Zr₄GaC₂As [No. 187] by DFT (r2SCAN) → field gradient Vzz (As) -4.81 ×10²¹ V/m², field gradient's asymmetry (As) 0.00, quadrupole coupling size (As) 36.2 MHz, highest NQR line (As) 18.1 MHz
Zn₅Ga₈Al [No. 82] by DFT (r2SCAN) → field gradient Vzz (Al) -1.64 ×10²¹ V/m², field gradient's asymmetry (Al) 0.00, quadrupole coupling size (Al) 5.80 MHz, highest NQR line (Al) 1.74 MHz
C₂₆H₃₄Cl₄NOPPd [No. 1] by r²SCAN+rVV10 → field gradient Vzz (N) 3.83 ×10²¹ V/m², field gradient's asymmetry (N) 0.30, quadrupole coupling size (N) 1.89 MHz, highest NQR line (N) 1.56 MHz, field gradient Vzz (P) 4.61 ×10²¹ V/m², field gradient's asymmetry (P) 0.98
C9H14ClN3O3 [P21] by r²SCAN+rVV10 → field gradient Vzz (Cl) 2.18 ×10²¹ V/m², field gradient's asymmetry (Cl) 0.53, quadrupole coupling size (Cl) 4.32 MHz, highest NQR line (Cl) 2.26 MHz
Y2AgBi4 [P-4m2] by r²SCAN+rVV10 → field gradient Vzz (Y) 0.66 ×10²¹ V/m², field gradient's asymmetry (Y) 0.14, field gradient Vzz (Ag) 1.72 ×10²¹ V/m², field gradient's asymmetry (Ag) 0.00
Ba₅InAl₅ [No. 187] by DFT (r2SCAN) → field gradient Vzz (In) -4.43 ×10²¹ V/m², field gradient's asymmetry (In) 0.00, quadrupole coupling size (In) 82.6 MHz, highest NQR line (In) 13.8 MHz
BaSrZrNbO₆ [No. 216] by DFT (r2SCAN) → field gradient Vzz (Ba) 0.00 ×10²¹ V/m², field gradient Vzz (Sr) 0.00 ×10²¹ V/m², field gradient Vzz (Zr) 0.00 ×10²¹ V/m², field gradient Vzz (Nb) 0.00 ×10²¹ V/m², field gradient Vzz (O) 1.04 ×10²¹ V/m², field gradient's asymmetry (O) 0.51
NiPSe [No. 14] by DFT (r2SCAN) → field gradient Vzz (Ni) 1.58 ×10²¹ V/m², field gradient's asymmetry (Ni) 0.38, quadrupole coupling size (Ni) 6.20 MHz, highest NQR line (Ni) 3.17 MHz, field gradient Vzz (P) 7.96 ×10²¹ V/m², field gradient's asymmetry (P) 0.28
Li₂CaTiO₄ [No. 121] by DFT (r2SCAN) → field gradient Vzz (O) 1.03 ×10²¹ V/m², field gradient's asymmetry (O) 0.26, quadrupole coupling size (O) 0.636 MHz, highest NQR line (O) 0.188 MHz
Ca₆CuIn₅ [No. 65] by DFT (r2SCAN) → field gradient Vzz (Cu) -0.77 ×10²¹ V/m², field gradient's asymmetry (Cu) 0.26, quadrupole coupling size (Cu) 4.09 MHz, highest NQR line (Cu) 2.07 MHz
Mg₃AgZn [No. 63] by DFT (r2SCAN) → field gradient Vzz (Zn) 0.51 ×10²¹ V/m², field gradient's asymmetry (Zn) 0.04, quadrupole coupling size (Zn) 1.50 MHz, highest NQR line (Zn) 0.450 MHz
SrMgZn₂Ga₂ [No. 164] by DFT (r2SCAN) → field gradient Vzz (Sr) -0.70 ×10²¹ V/m², field gradient's asymmetry (Sr) 0.00, quadrupole coupling size (Sr) 5.17 MHz, highest NQR line (Sr) 0.862 MHz, field gradient Vzz (Mg) 0.10 ×10²¹ V/m², field gradient's asymmetry (Mg) 0.00
K₃PaSe₈ [No. 121] by r²SCAN+rVV10 → field gradient Vzz (Pa) -17.2 ×10²¹ V/m², field gradient's asymmetry (Pa) 0.00
C24H22O12P4Rb2 [P-1] by r²SCAN+rVV10 → field gradient Vzz (Rb) 2.75 ×10²¹ V/m², field gradient's asymmetry (Rb) 0.25, quadrupole coupling size (Rb) 8.86 MHz, highest NQR line (Rb) 4.48 MHz
K₂SnS₃ [No. 2] by r²SCAN+rVV10 → field gradient Vzz (Sn) -14.0 ×10²¹ V/m², field gradient's asymmetry (Sn) 0.96
Ca₄Pd₂PtAg [No. 166] by DFT (r2SCAN) → field gradient Vzz (Pd) -0.29 ×10²¹ V/m², field gradient's asymmetry (Pd) 0.00, quadrupole coupling size (Pd) 4.68 MHz, highest NQR line (Pd) 1.40 MHz, field gradient Vzz (Ag) -0.06 ×10²¹ V/m², field gradient's asymmetry (Ag) 0.00
Sc₂HfPd₅ [No. 55] by DFT (r2SCAN) → field gradient Vzz (Sc) 0.40 ×10²¹ V/m², field gradient's asymmetry (Sc) 0.36, quadrupole coupling size (Sc) 2.13 MHz, highest NQR line (Sc) 0.450 MHz, field gradient Vzz (Hf) -16.7 ×10²¹ V/m², field gradient's asymmetry (Hf) 0.65
Ti₈CrSb₂ [No. 71] by DFT (r2SCAN) → field gradient Vzz (Cr) 4.97 ×10²¹ V/m², field gradient's asymmetry (Cr) 0.62, quadrupole coupling size (Cr) 18.0 MHz, highest NQR line (Cr) 9.58 MHz, field gradient Vzz (Sb) 4.52 ×10²¹ V/m², field gradient's asymmetry (Sb) 0.62
ScTiFe₄ [No. 216] by DFT (r2SCAN) → field gradient Vzz (Sc) 0.00 ×10²¹ V/m², field gradient Vzz (Ti) 0.00 ×10²¹ V/m², field gradient Vzz (Fe) -7.29 ×10²¹ V/m², field gradient's asymmetry (Fe) 0.00
C₁₆H₂₄N₆O₆S₂ [No. 2] by r²SCAN+rVV10 → field gradient Vzz (S) -1.76 ×10²¹ V/m², field gradient's asymmetry (S) 0.48, quadrupole coupling size (S) 2.96 MHz, highest NQR line (S) 1.54 MHz
CsLuAgTe3 [Cmcm] by r²SCAN+rVV10 → field gradient Vzz (Cs) 6.08 ×10²¹ V/m², field gradient's asymmetry (Cs) 0.47, quadrupole coupling size (Cs) 0.504 MHz, highest NQR line (Cs) 0.106 MHz, field gradient Vzz (Ag) -3.58 ×10²¹ V/m², field gradient's asymmetry (Ag) 0.71
Fr₃NaBr₄ [No. 65] by r²SCAN+rVV10 → field gradient Vzz (Na) -0.49 ×10²¹ V/m², field gradient's asymmetry (Na) 0.64, quadrupole coupling size (Na) 1.24 MHz, highest NQR line (Na) 0.663 MHz
Ta₄Ru₅Al [No. 123] by DFT (r2SCAN) → field gradient Vzz (Al) -0.80 ×10²¹ V/m², field gradient's asymmetry (Al) 0.00, quadrupole coupling size (Al) 2.84 MHz, highest NQR line (Al) 0.853 MHz
AcCuZnP₂ [No. 156] by DFT (r2SCAN) → field gradient Vzz (Zn) -1.37 ×10²¹ V/m², field gradient's asymmetry (Zn) 0.00, quadrupole coupling size (Zn) 4.05 MHz, highest NQR line (Zn) 1.21 MHz